formula & space group & case & method & remark & result \\
\hline
Ge$_{2}$Sb$_{2}$Se$_{5}$ & Cm, #8 & (010) biaxial strain, ε = +1.6% & DFT-PBEsol & - & mean atomic volume 25.9 A^3/atom \\
LuAsSe$_{2}$Te$_{2}$ & P$\bar{6}$m2, #187 & in the ScAsSe$_{2}$Te$_{2}$ lattice & DFT-r2SCAN & doubtful & mean density of states in a window of roughly ±0.2 eV centred on E$_{F}$ 0.685 states/eV per atom \\